## Be2NiZnAl2 (Pm), at 12 GPa
DFT-PBE results
electronic density of states near the Fermi level (within about 0.4 eV): 0.300 states/eV per atom

## Co22TlC6 (#225)
DFT-PBE results
total magnetic moment per atom: 0.88 μB/atom

## ReSTe (#216)
DFT-PBE results
remark: without LO-TO splitting
highest phonon wavenumber at q = 0 (without LO–TO splitting): 435 cm⁻¹

## ordered Ta0.75Nb0.25C (#12)
DFT-r2SCAN results
electronic density of states near the Fermi level (within about 0.2 eV): 0.326 states/eV per atom

## ordered Ti0.5Zr0.5S2 (#164)
r2SCAN+D3(BJ) results
lattice parameter a: 3.548 Å
lattice constant c: 22.99 Å
mass density: 3.542 g/cm^3
mean nearest-neighbour (NN) spacing: 2.494 Å
minimum first-shell distance around Zr: 2.537 Å
longest Zr bond length in the first coordination shell: 2.537 Å

## SnGe2STe2 (#8), +1% uniaxial strain along [010]
HSE06@PBE results
calculated Eg^dir: 0.933 eV

## PbSrZrSnO6 (#123), at 5 GPa
DFT-PBEsol results
lattice parameter a: 4.073 Å
lattice constant c: 16.20 Å
mass density: 7.423 g/cm^3
mean nearest-neighbour (NN) spacing: 2.191 Å
minimum first-shell distance around Zr: 2.037 Å
longest Zr bond length in the first coordination shell: 2.063 Å

## hcp Ru (#194)
GFN1-xTB (tight binding) results
lowest zone-center optical phonon frequency (negative if imaginary): 158.8 cm⁻¹

## Cd3SSe2 (#8), -1.5% uniaxial strain along [001], other dimensions held
vdW-DF-C09 results
directional harmonic mean hole mass ⟨1/mh*⟩⁻¹: 0.266 m0

## ordered Cd0.5Hg0.5I2 (#115)
PBE+D3 results
directional harmonic mean hole mass ⟨1/mh*⟩⁻¹: 0.561 m0
Hill shear modulus: 5.33 GPa
E_VRH: 14.18 GPa
C11: 31.68 GPa
C12: 3.74 GPa

## ordered Mg0.25Cd0.75Te (#156)
DFT-PBE results
C33: 60.41 GPa
C44: 10.72 GPa

## epsilon-Fe
DFT-PBE results
remark: doubtful
Debye temperature derived from elastic moduli: 681.7 K
lab value: Fe (α, Im-3m): Debye temperature 467 K (bulk)